DFT results

Within HSE06, a Sc4AsTe3(100) slab in I4/mmm (11.4 Å film) is found to have a calculated E_gap of 0.00 eV.
Within HSE06, a K2CaSn2S4(100) slab in C2/m (19.5 Å film) is found to have a calculated E_gap of 1.69 eV.
CaRu2As2 in I4/mmm was studied in HSE06, where its calculated E_gap equals 0.00 eV.
a HfCoNiIn(110) slab in F-43m (8.7 Å film) was studied in HSEsol, where its calculated E_gap equals 0.00 eV.